| crystal | symmetry | case | functional | remark | result |
|---|---|---|---|---|---|
| amorphous InGaZnO4 of low density (5.53 g/cm³) | - | O atom (bonded to 1 In, 1 Ga and 2 Zn; 2.55 Å from the defect) at interstitial H (charge -1; as H on metal; nearest metals Zn at 1.7 Å, Zn at 1.9 Å, Zn at 2.1 Å, Ga at 2.7 Å and Zn at 2.7 Å) | LAK on r2SCAN geometries | such values missed their lab check; a learned potential made the glass; usually not the lowest form at this charge | ¹⁷O quadrupolar coupling constant C_Q -3.74 MHz |
| vanadium on Mo's site in free-standing monolayer MoS2 (2H) under 2% biaxial compression | - | - | rev-vdW-DF2 | such values missed their lab check | (0/1+) level relative to the valence band maximum -0.26 eV; (0/1+) level's depth below the conduction band minimum 2.07 eV; position of the +1/0 defect transition level relative to E_vac -6.33 eV; (1−/0) level relative to the valence band maximum 0.51 eV; (1−/0) level's depth below the conduction band minimum 1.30 eV; position of the 0/-1 defect transition level relative to E_vac -5.56 eV |
| gaseous LaCl3(OH2) | - | name: aquatrichlorolanthanum | binary-encounter-Bethe (BEB) theory on Hartree-Fock orbitals with an ωB97M-V threshold | not checked against measurements; Hartree-Fock's electronic state may differ from DFT's | total electron ionization cross section at 12 eV 0.284 Å²; total electron ionization cross section at 15 eV 2.84 Å²; total electron ionization cross section at 20 eV 6.80 Å²; total electron ionization cross section at 30 eV 11.7 Å²; total electron ionization cross section at 50 eV 15.8 Å²; total electron ionization cross section at 70 eV 16.6 Å² |
| α-cristobalite SiO2(101) with 4.9 single silanols per nm² | - | etch step (*O)3Si(OH) + HF(g) → (*O)2SiF(OH) + *OH (HF breaking the Si-O back bond), 1.63 nm² cell | HSE06-D3(BJ)//r2SCAN+rVV10 | not checked against measurements | initial-state adsorption energy E_ads (negative values indicate binding) -0.67 eV; ΔE_rxn (separated reactants → product) 0.18 eV; ΔE_rxn (separated reactants → product, most favourable site found) -0.34 eV |
| clean (0001) surface of ruthenium | - | reaction Ru(tmm)(CO)3 → C7H5O3Ru* + H* (by C-H scission; Ru(tmm)(CO)3 = tricarbonyl(trimethylenemethane)ruthenium) at a full inhibitor layer of 2,2,6,6-tetramethyl-3,5-heptanedione (enol) (bound by Hthd → C11H19O2* + ½ H2; 1.9 per nm²), 1.57 nm² surface unit cell, gas-phase pressure of 10 Pa | transition-state theory on optB88-vdW//r2SCAN+rVV10 | not checked against measurements; an unconfirmed saddle; assumes that the H is carried off; the inhibitors move aside, over an unknown barrier; the top may be a constrained point on the way into the layer; with estimated vibrations | common logarithm of the net per-site reaction rate in s⁻¹ at 150 °C, competition from other reactions ignored -21.3; common logarithm of the net per-site reaction rate in s⁻¹ at 250 °C, competition from other reactions ignored -17.5; common logarithm of the net per-site reaction rate in s⁻¹ at 350 °C, competition from other reactions ignored -14.8 |
| 5-atom Cu cluster on bare Ta-terminated θ-TaN(0001) | - | prior to any reaction with the substrate | PBEsol | the same calculation in r2SCAN+rVV10 missed its lab check; a larger cell may hold a lower, longer shape | energy of the heaped or upright form less the flat-lying form 1.41 eV |
| alpha-Al2O3 | - | Y substitutional on Al (Y(Al)), neutral, defect concentration 1 × 10²⁰ cm⁻³ | PBEsol (partly with r2SCAN force constants) + T-matrix and Boltzmann transport | the same calculation in r2SCAN missed its lab check | phonon thermal conductivity normal to the c-axis at 300 K 26.4 W/mK; phonon thermal conductivity parallel to the c-axis at T = 300 K 26.0 W/mK |
| Mg/Ta co-doped tetragonal ZrO2 (P42/nmc) with 3.12% Mg and 6.25% Ta on the cation sites | - | cell and ions relaxed to zero stress, single Zr29Ta2MgO64 SQS cell | r2SCAN+rVV10 | - | effective number of nearest neighbors of O 3.2; average bond length lav of O 2.137 Å |
| an adlayer of atomic Si on Si-terminated hexagonal MoSi2(10-11) | - | 1.07 nm² cell | rev-vdW-DF2 | not checked against measurements; at best metastable in rev-vdW-DF2 | adsorbate formation energy averaged over the layer, 16.9 nm⁻², with chemical potentials set by SiH4(g) and H2(g) -0.06 eV |
| [Ag(C2H3O2)(H2O)2] in aqueous solution | - | distorted T-shaped, singlet, ligand bound by 1 carboxyl O; ligand, in any protonation state: acetate | ωB97M-V/SMD//B3LYP-D4 with no outer waters | - | highest occupied MO energy -9.409 eV; E_LUMO (possibly a diffuse state) 0.441 eV; gas-to-solution transfer energy (continuum solvent model) -131.9 kJ/mol; dipole magnitude 10.89 D |
| gaseous Ir(O)H | - | name: hydridooxoiridium | ωB97M-V without VV10//ωB97X-D3(BJ) | not checked against measurements | isotropic static electronic polarizability 6.70 Å^3 |
| loss of SiCl3 from gas-phase B(SiCl3)Cl2⁺ to form BCl2⁺ | - | - | ωB97M-V//ωB97X-D3(BJ) | not checked against measurements | energy of dissociation at 0 K 1.10 eV |
| gas-phase dissociative ionization e⁻ + nPrCHO → CH3CH2CH2CO⁺ + H + 2 e⁻ | - | parent molecule: butanal | ωB97M-V//ωB97X-D3(BJ) | - | thermodynamic threshold energy at 0 K 10.34 eV |
| HfSiO4 | I41/amd | H substitutional on O (H(O)) | r²SCAN | this charge state isn't settled | d_min(H–Hf), q = -2 1.85 Å; H displacement from the ideal lattice site, charge state -2 1.05 Å; d_min(H–Si), q = -3 1.76 Å; H displacement from the ideal lattice site, charge state -3 1.06 Å |
| the reaction BHCl2* → BCl2* + H* on Rh(211) | - | - | rev-vdW-DF2 | - | dTS(B-H), breaking bond 1.91 Å; magnitude of the imaginary vibrational wavenumber at the saddle point, slab kept rigid 393 cm⁻¹; q_ads(TS), net Bader charge -0.15 e; ZPE correction to Ea,fwd -0.08 eV |
| vapor-phase Co(CO)(NO) splitting into neutral Co(CO) and NO fragments | - | - | B2GP-PLYP-D3(BJ)//ωB97X-D3(BJ) | not checked against measurements | ΔE_diss(0 K) 1.92 eV |